Calculated properties

Within RPBE//rev-vdW-DF2, CH3C(C)C(CH2)CH2 adsorbed on Ru(10-15) (remark: the same calculation in rev-vdW-DF2 missed its lab check) is found to have a formation energy (against CH4(g) and H2(g)) of 5.89 eV. Within rev-vdW-DF2, the reaction RhHF5* + H* → RhF5* + H2* on Rh(111) (remark: this method missed its lab check; only an estimate, as no saddle converged) is found to have an activation barrier from the separately adsorbed reactants of 0.57 eV.